First-principles data

surface reaction CH$_3$C(C)CHC(C)CH$_3$* + O* ⟶ CH$_3$C(C)CHC(C)CH$_2$* + OH* on the Ru(0001) slab by r2SCAN+rVV10//rev-vdW-DF2 (remark: not checked against measurements) => reaction energy (each species adsorbed separately) 0.80 eV
C2H4 adsorbed on TiN(111), with a full layer of O in the places of the next N, and H on one O in three, coverage 1.08 per nm², intact by r2SCAN+rVV10 (remark: an idealized termination) => deformation energy of the surface 0.01 eV, deformation energy of the adsorbate 0.00 eV, interaction energy of the deformed adsorbate and surface -0.40 eV, nonlocal dispersion term of the adsorption energy -0.16 eV, zero-point energy change on adsorption 0.04 eV, highest harmonic wavenumber of the adsorbate 3216 cm-1
F interstitial located at the Sigma 5 (310)[001] symmetric tilt boundary in L12-ordered Al$_3$Sc, one segregated atom for every 1.06 nm² of boundary by r2SCAN (remark: not checked against measurements) => Rice-Wang change in the work of separation per solute atom (negative if embrittling) (solute left where the cleavage finds it) -1.00 eV, change in the work of separation per area (solute left where the cleavage finds it) -0.15 J/m², free-surface segregation energy from an interstitial site in bulk Al3Sc (negative if bound) (solute left where the cleavage finds it) -2.47 eV
the reaction Al(CH3CH(CH2)CH3)3* → Al(CH3CH(CH2)CH3)2* + CH3CH(CH2)CH3* on Al-terminated θ-CuAl2(001) precovered with 1.1 acac per nm², 1.83 nm² cell, acac: acetylacetonate by r2SCAN+rVV10//rev-vdW-DF2 (remark: the same calculation in rev-vdW-DF2 missed its lab check on clean surfaces' barriers; the surface itself rearranges; the barrier may be too high, as the path starts above the reactants' lowest state; the layer rearranges into a higher form than its reference, and a lower one may exist) => activation barrier from the adsorbed reactant 0.60 eV
otherwise H-passivated Si(110) surface, reaction SiF4(g) → SiF3* + F* (dissociative adsorption) at two bonded surface atoms (bare Si and bare Si), lateral cell size 1.25 nm² by r2SCAN+rVV10 (remark: this method missed its lab check on barriers) => activation barrier (from the adsorbed state) 0.46 eV, transition-state energy (relative to the separated reactants) 0.20 eV, reverse barrier 2.15 eV, overall barrier (largest rise from any state to a later one) 0.46 eV
sellaite (MgF$_2$), substitutional S on the F site by r2SCAN with HSE06 band edges (remark: an unsure finite-size correction; a charge may not be stable; the host's gap may be too narrow; this method missed its lab check) => transition level above valence band (+2/+1) 2.81 eV, transition level below conduction band (+2/+1) 6.66 eV
monoclinic ZrO$_2$ (space group No. 14), substitutional Te on the O site, O site with 4 Zr ligands, mean bond length 2.21 Å, net spin moment 0 μB when the charge is +6 and 1 μB when it is +5 by HISS (remark: it has rearranged away from the named sites; one charge is never the lowest (negative U); an unsure charge correction; such values missed their lab check) => relaxation energy (charge +6, from the geometry of charge +5) 2.01 eV, relaxation energy (charge +5, from the geometry of charge +6) 2.34 eV
Cu(111) (clean surface), reaction Hf(MeCp)2Me(OMe) → Hf(MeCp)2(OMe)* + Me* (Hf(MeCp)2Me(OMe) = methoxo(methyl)bis(methylcyclopentadienyl)hafnium) at a full inhibitor layer of aniline (bound by aniline → C6H6N* + ½ H2; 5.4 per nm²), less one molecule per cell,, lateral cell area 1.48 nm², under 10 Pa of gas by transition-state theory on r2SCAN+rVV10 (remark: not checked against measurements; a lower path may exist; a surface atom is drawn up, over an unknown barrier; from a constrained structure, not a true saddle; the product can fall back, so it assumes a further step that takes 1 s; with estimated vibrations) => log10 of the net rate per site in s⁻¹, ignoring competing reactions (150 °C) -32.2, log10 of the net rate per site in s⁻¹, ignoring competing reactions (250 °C) -29.0, log10 of the net rate per site in s⁻¹, ignoring competing reactions (350 °C) -26.8
Ru(EtCp)2 adsorbed on Co(0001), with a full layer of H in fcc hollows, molecularly adsorbed at 1.19 per nm² by r2SCAN+rVV10 (remark: not checked against measurements; a dense layer's value rather than a lone molecule's) => adsorption energy (negative if bound) -0.97 eV
PF$_3$* on Al/Ir-terminated IrAl(110) by r2SCAN+rVV10//rev-vdW-DF2 (remark: the same calculation in rev-vdW-DF2 missed its lab check) => adsorption energy (negative if bound) -2.46 eV, formation energy (against HF(g), PH3(g) and H2(g)) -3.86 eV
gas-phase dissociative ionization e⁻ + ZnMe(nPr) → ZnMe⁺ + nPr + 2 e⁻ by CCSD(T)//ωB97X-D3(BJ) (remark: not checked against measurements) => thermochemical threshold energy at 0 K 10.30 eV
underdense amorphous InGaZnO$_4$ of density 5.24 g/cm³, Ga atom (neighbours O at 1.82, 1.84, 1.87 and 1.89 Å; nearest metal Zn at 3.11 Å), non-defective cell, melt-quench realization 7 by r2SCAN (remark: not checked against measurements; a learned potential made the glass) => initial-state Ga 1s binding-energy shift (relative to its element's mean in the defect-free film) 0.08 eV
cyclo-C(CH$_2$CH$_3$)CH$_2$CH$_2$CH$_2$CH_ads at the Al/Ni-terminated NiAl(110) surface by RPBE//rev-vdW-DF2 (remark: the same calculation in rev-vdW-DF2 missed its lab check) => adsorption energy (negative if bound) 0.31 eV, formation energy (against CH4(g) and H2(g)) 7.11 eV
gallium nitride (GaN), substitutional Tc on the Ga site, lowest-energy configuration for each charge state by r2SCAN (remark: not checked against measurements) => transition level above valence band (+1/0) 1.96 eV, pressure coefficient of the transition level's height above the valence band (+1/0) 0 meV/GPa, pressure coefficient of the transition level's depth below the conduction band (+1/0) 35 meV/GPa
the gas-phase reaction GeI → Ge + I by a collision-limit estimate on r2SCAN-D4//PBE0-D3(BJ) (remark: not checked against measurements; spin-orbit coupling is treated only roughly) => log10 of an upper bound on the high-pressure rate constant in s⁻¹ (200 °C) -16.9, log10 of an upper bound on the high-pressure rate constant in s⁻¹ (300 °C) -11.5, log10 of an upper bound on the high-pressure rate constant in s⁻¹ (400 °C) -7.6
single-layer SnS sheet with the SnS-type lattice, subjected to +1% biaxial strain, after structural optimization of a polar input geometry by r2SCAN (remark: not checked against measurements) => 2D stress along the armchair axis (positive if tensile) 0.28 N/m, 2D stress along the zigzag axis (positive if tensile) 0.53 N/m
a-InGaZnO (In:Ga:Zn = 10:1:1), O atom (bonded to 3 In; 3.74 Å from the defect) at an O vacancy (charge +2; the missing O was bonded to 3 In; nearest metals In at 1.9 Å, In at 2.2 Å, In at 2.6 Å, In at 3.5 Å and In at 3.7 Å) by r2SCAN (remark: not checked against measurements; a learned potential made the glass; the structure isn't a minimum in HSE06; includes a lasting rearrangement of the glass; without the cell's charged background, about 0.2 eV higher per unit of positive charge; with the core hole its sign may differ) => initial-state O 1s binding-energy shift (relative to its element's mean in the defect-free film) 0.06 eV, initial-state O 1s binding-energy shift (relative to the same atom without the defect) 0.04 eV
bare α-Al2O3(0001), C atom (bonded to H and 2 C; one of 3 alike) of intact adsorbed pyridine, coverage 0.73 per nm² by HSE06 ΔSCF on r2SCAN+rVV10 geometries (remark: less sure, as electrons probably drifted into a level that the hole pulls down) => core-level C 1s binding energy (from the vacuum level of the adsorbate-free surface, calibrated to one measured line) 291.44 eV
decomposition of surface-bound BH$_2$Cl to surface-bound BH$_2$ and chlorine adatom on Mo(110) by rev-vdW-DF2 (remark: this method missed its lab check; the saddle has no imaginary mode on a rigid slab) => activation barrier from the adsorbed reactant 0.14 eV, energy of the transition state relative to the gas-phase reactant -2.59 eV
gas-phase reaction SF2 → SF + F by a collision-limit estimate on r2SCAN-D4//PBE0-D3(BJ) (remark: not checked against measurements) => log10 of an upper bound on the high-pressure rate constant in s⁻¹ (200 °C) -24.3, log10 of an upper bound on the high-pressure rate constant in s⁻¹ (300 °C) -17.2, log10 of an upper bound on the high-pressure rate constant in s⁻¹ (400 °C) -12.1
pair of neutral Sc and Zr atoms in vacuum, different orbitals for different spins, lowest state found by scalar-relativistic r2SCAN => net number of unpaired spins (2 Å apart) 1
the gas-phase dissociative electron attachment e⁻ + Zr(OMe)4(NH3) → Zr(OMe)4⁻ + NH3 by r2SCAN-D4//ωB97X-D3(BJ) (remark: not checked against measurements) => thermochemical threshold energy at 0 K 0.89 eV
1.9 HF/nm² adsorbed on hydroxylated monoclinic HfO$_2$(001) with an initial bridging-OH coverage of 7.6 nm⁻², A = 1.05 nm² per surface cell by RPBE//r2SCAN+rVV10 => shift of the vacuum level from the unmodified surface (against the potential deep in the slab) -0.17 eV
gaseous GaCl3(OMe2) by PBE0-D3(BJ) => Ga-Cl distance (centre to ligand) 2.136 Å, Ga-O distance (centre to ligand) 2.038 Å, intrinsic atomic orbital charge on the central Ga 0.80 e, Bader charge on the central Ga 1.70 e
reaction H2* → 2 H* on Si-terminated CoSi2(111) precovered with 16.1 Si per nm², lateral cell area: 1.12 nm² by optB88-vdW//rev-vdW-DF2 (remark: not checked against measurements) => reaction energy (each species adsorbed separately) -0.76 eV
amorphous oxide of In and Ga in the atomic ratio 3:1, In atom (bonded to 4 O and 1 H; to 5 O without the defect; 1.86 Å from the defect) at an O vacancy holding one H (charge +1; as H on metal; the missing O was bonded to 1 In and 2 Ga; nearest metals Ga at 2.1 Å, In at 2.3 Å, Ga at 2.7 Å, Ga at 3.3 Å and In at 3.5 Å) by r2SCAN (remark: not checked against measurements; a learned potential made the glass; without the cell's charged background, about 0.2 eV higher per unit of positive charge; with the core hole its sign may differ) => initial-state In 1s binding-energy shift (relative to its element's mean in the defect-free film) 0.30 eV, initial-state In 1s binding-energy shift (relative to the same atom without the defect) 0.56 eV
Si2N2O (space group Cmc21), P on Si's site, charge -1, atom: N with 2 Si at 1.73 to 1.74 Å and 1 P at 1.76 Å, 1.7 Å from the defect by r2SCAN ΔSCF (remark: such values missed their lab check) => core-level N 1s binding-energy shift (relative to the perfect crystal) -0.77 eV, initial-state part of the N 1s shift (relative to the perfect crystal) -0.44 eV, final-state (screening) part of the N 1s shift (relative to the perfect crystal) -0.33 eV
a-InGaZnO (In:Ga:Zn = 1:4:1) with one O atom replaced by F, Ga–O bond distances of 1.81, 1.93 and 1.94 Å at this oxygen site before the defect is introduced by HSE06 (relaxed in HSE06) (remark: a learned potential made the glass; not checked against measurements; one site in one model) => reaction energy of filling the O vacancy (negative if favourable) (from ½F2, charge 0 when empty and +1 when filled, Fermi level at the conduction band minimum) -4.23 eV, reaction energy of filling the O vacancy (negative if favourable) (from ½F2, charge +2 when empty and +1 when filled, Fermi level at the conduction band minimum) -5.28 eV
near-interface oxygen vacancy in a-SiO$_2$/a-InGaZnO$_4$, site in the amorphous SiO$_2$ film, 4.1 Å off interface 1, CN = 2 (Si) by HSE06 (remark: one site in one model; one charge is only metastable; not converged with the cell's size; this method missed its lab check; includes rebonding) => mass-weighted displacement ΔQ between the charge states (+2/0) 17.1 amu^½ Å
antipolar orthorhombic (Pbca) ZrO2 with In on 6.25% of the cation sites and Ta on 6.25% of the cation sites, stress-free, one quasi-random Zr28In2Ta2O64 cell by r2SCAN+rVV10 (remark: not checked against measurements) => energy relative to the polar Pca21 phase -12.6 meV per formula unit
amorphous Si3N4 with 4.3 NH2 and 4.3 NH per nm², trimethylaluminium adsorbed, 1.16 nm² cell, gas at 10 Pa by transition-state theory on r2SCAN+rVV10 (remark: not checked against measurements; one patch of a glass that a learned potential made; the slab has a lower form) => log10 of the equilibrium fractional coverage by the intact molecule, ignoring reactions (250 °C) -0.2
a-InGaZnO (In:Ga:Zn = 2:1:2), O atom (bonded to 3 In and 1 Zn; 3.47 Å from the defect) at an O vacancy holding one H (charge -1; as H on metal; the missing O was bonded to 1 In, 1 Ga and 2 Zn; nearest metals Ga at 1.5 Å, In at 1.9 Å, Zn at 2.2 Å, In at 3.0 Å and In at 3.6 Å) by r2SCAN (remark: such values missed their lab check; a learned potential made the glass; metals trap two of the electrons, and in HSE06 such forms are almost never as stable as charge +1) => quadrupole coupling C_Q of ¹⁷O -2.06 MHz, field-gradient asymmetry η 0.31